First-principles data

DFT (PBEsol) run on AgAlS₂ (space group P3m1), tellurium substituting for aluminum (Te_{Al}), dopant: Te, 25% finished: unit-cell parameter a = 3.630 angstrom, c-axis length = 6.688 angstrom, average distance from the dopant site to its 6 nearest neighbors = 2.699 angstrom, ΔV/V (per-atom volumes) = 6.769 %
DD-r²SCANH run on Al₃P₂As (space group Pm) finished: calculated largest Eg near the Fermi energy = 2.278 eV, calculated occupied-unoccupied gap = 2.278 eV
DFT (PBEsol) run on Hf₆CN₅ (space group R3̄), neutral vacant nitrogen site (Va_{N}) (site 1 of 3), 48 atoms per supercell finished: density of states within about 0.4 eV of the Fermi energy = 0.236 states/eV per atom
DFT (r2SCAN) run on TiNb₃C₂N₂(1 0 0) surface (space group I4/mmm), d_slab = 4.4 Å (remark: doubtful) finished: work function = 3.02 eV
mBEEF run on Ba3Dy2O5Cl2 (space group Fmmm) finished: density of states within about 0.4 eV of the Fermi energy = 0.161 states/eV per atom, DOS spin polarization near EF = -100 %, largest local spin magnetic moment μ_spin = 4.635 μB
DFT (r2SCAN) run on Fe₂PtPd(1 1 0) surface (space group P4/mmm), d_slab = 7.6 Å finished: total magnetic moment per atom = 1.78 μB/atom
DFT (PBEsol) run on Rb2NiCl5 (space group I4mm), S substituting for Cl (site 2 of 2), 1 in 20 finished: calculated largest Eg near the Fermi energy = 0.272 eV, calculated occupied-unoccupied gap = 0.272 eV
DFT (PBEsol) run on Sr₂Ca₂SiGe₃N₄ (space group Pm) finished: density = 4.672 g/cm³, avg. NN distance rNN = 2.026 angstrom, unit-cell parameter a = 7.246 angstrom, cell parameter along the b axis = 3.689 angstrom, c-axis length = 7.412 angstrom, ∠(a, c) of the conventional cell = 90.05 deg
DFT (r2SCAN) run on Sc₃BiTe₂(0 0 1) surface (space group Immm), d_slab = 18.6 Å finished: avg. NN distance rNN = 2.925 angstrom, height difference between the highest and lowest nuclei in the film = 17.10 angstrom, minimum interatomic distance = 2.824 angstrom
DFT (PBEsol) run on BaPt₂AsSb (space group P2₁/m) (remark: doubtful) finished: density of states within about 0.2 eV of the Fermi energy = 0.483 states/eV per atom
hybrid DFT (HSE06) run on Ni3Sb (space group Pm-3n), neutral Sb-on-Ni antisite, 32-atom cell, Ni-rich (remark: doubtful: it includes the strain energy of another functional's geometry) finished: energy of formation = 1.08 eV
HSE12s run on NiAs-type PdTe(112̄0) surface, d_slab = 8.3 Å (remark: doubtful: it includes the strain energy of another functional's geometry) finished: γ_surf = 0.45 J m-2
hybrid DFT (HSE06) run on W₃MoS₃Te₅ (space group P1) finished: calculated largest Eg near the Fermi energy = 0.900 eV, calculated occupied-unoccupied gap = 0.900 eV
mBEEF run on Ag₂HgSiSe₃Te(0 1 0) surface (space group Cm), d_slab = 16.7 Å (remark: doubtful: it includes the strain energy of another functional's geometry) finished: γ_surf = 0.17 J m-2
DFT-LDA run on Ti₂VMo₅N₄ (space group Pmm2), neutral vacant molybdenum site (Va_{Mo}) (site 1 of 5), 24-site supercell, all Δμ = 0 relative to the elemental phases (remark: doubtful: it includes the strain energy of another functional's geometry) finished: energy of formation = 3.07 eV
PET-OMat-S (machine-learned potential) run on BaIrP (space group P213), B substituting for P, 1 in 8 finished: substitution energy E_sub = 2.36 eV